DFT results

According to DD-PBE0 on HSE06 geometries, a substitutional Mn impurity at the Ti site (Mn_Ti) in rutile TiO₂ (P4₂/mnm) (charge 0, spin 3/2, about D2h symmetry, nucleus: Mn with 6 O at 1.90 to 1.93 Å, part of the defect and with the most spin) (remark: transition-metal guests' couplings missed their lab check; the orbital term is left out, and may be large) has a ⁵⁵Mn Fermi contact parameter of -125 MHz and a ⁵⁵Mn anisotropic hyperfine coupling b (A∥ = a + 2b) of 2.77 MHz.